Simulation summary

r2SCAN+rVV10//rev-vdW-DF2 run on MoO2Cl2* → MoO2Cl* + Cl* on H-precovered, Si-terminated tetragonal MoSi2(112) (7.3 H/nm²), A = 1.24 nm² (remark: the same calculation in rev-vdW-DF2 missed its lab check on clean surfaces' barriers; the surface itself rearranges; the layer rearranges into a higher form than its reference, and a lower one may exist; an adsorbed state may be short-lived; it may split as it lands) finished: activation energy from the adsorbed reactant = 0.23 eV
optB88-vdW//rev-vdW-DF2 run on splitting of chemisorbed CH3CH(CH3)NC(CH3)NC(CH3)CH3 into adsorbed CH3CH(CH2)NC(CH3)NC(CH3)CH3 and a hydrogen adatom on Al-terminated NiAl(100) (remark: the same calculation in rev-vdW-DF2 missed its lab check) finished: activation energy from the adsorbed reactant = 1.18 eV, transition-state energy referenced to the vapor-phase reactant = -2.52 eV
r2SCAN+rVV10//rev-vdW-DF2 run on the reaction SiH2Cl2* → SiHCl2* + H* on Si-terminated NiSi2(111) precovered with 8.7 Cl per nm², 1.15 nm² cell (remark: the same calculation in rev-vdW-DF2 missed its lab check on clean surfaces' barriers; the surface itself rearranges) finished: activation energy from the adsorbed reactant = 2.00 eV, transition-state energy referenced to the vapor-phase reactant = 1.75 eV
rev-vdW-DF2 run on CC(O)CHC(O)O(a) → OC(O)CHCO(a) + C(a) on the rhodium (100) surface (remark: this method missed its lab check) finished: activation energy from the adsorbed reactant = 0.91 eV
rev-vdW-DF2 run on AlH(CH3)2* → AlH(CH3)* + CH3* on Al-terminated RuAl(100) with 1.9 PF3 nm⁻² preadsorbed, A = 1.07 nm² (remark: this method missed its lab check on clean surfaces' barriers; it may split as it lands) finished: activation energy from the adsorbed reactant = 0.81 eV
optB88-vdW//rev-vdW-DF2 run on the reaction cyclo[CH2CH2CH2CH2CH2CH]* → cyclo[CH2CH2CH2CH2CHCH]* + H* on Pt(111) (remark: the same calculation in rev-vdW-DF2 missed its lab check) finished: activation energy from the adsorbed reactant = 0.87 eV
rev-vdW-DF2 run on the reaction Si2Cl6* → 2 SiCl3* on Si-terminated C54-TiSi2(111) precovered with 3.3 (Cp) per nm², 1.82 nm² cell (remark: this method missed its lab check on clean surfaces' barriers; only an estimate, as no saddle converged) finished: activation energy from the adsorbed reactant = 2.25 eV, transition-state energy referenced to the vapor-phase reactant = 1.69 eV
RPBE//rev-vdW-DF2 run on reaction HfH(cyclo[CCHCHCHCH])CpCl* → HfH(cyclo[CCHCHCHCH])Cl* + (Cp)* on Hf/N-terminated HfN(100) (remark: the barrier may be far too high, as the path may not begin at the reactant's lowest pose; the saddle is mainly another motion than the bond's breaking) finished: activation energy from the adsorbed reactant = 0.77 eV